DFT results

Within DFT (r2SCAN), tetragonal Y₆Ru₄ZnCd (P4/mmm) is found to have an a of 3.432 Å, a unit cell dimension c of 43.18 Å, a theoretical density of 7.283 g/cm3, a mean distance to the closest neighbouring atom of 2.967 Å, a minimum first-shell distance around Ru of 2.899 Å and a longest Ru–neighbour distance in the first coordination sphere of 2.991 Å.

Within DFT (r2SCAN), monoclinic Cu₂MgSiSSe₃ (Cm) (on the lattice of Cu2MnSiSSe3) is found to have an optical absorption threshold at 10 per micron of 2.602 eV, a reflectance R at λ = 589 nm of 25.00 %, an index of refraction n for 589 nm light of 2.995, an imaginary part of the refractive index at 589 nm of 0.118, an index of refraction n for 193 nm light of 2.525 and an imaginary part of the refractive index at 193 nm of 1.724.

orthorhombic InB₆N₄As₃ (Imm2) was studied in DFT (r2SCAN), where its a equals 3.044 Å, its unit-cell parameter b equals 3.050 Å, its unit cell dimension c equals 31.04 Å, its theoretical density equals 5.306 g/cm3, its mean distance to the closest neighbouring atom equals 1.826 Å and its minimum first-shell distance around In equals 2.131 Å.

Within DFT (PBEsol), LuCo (Pm-3m) is found to have a magnetization M of 0.13 μB per atom.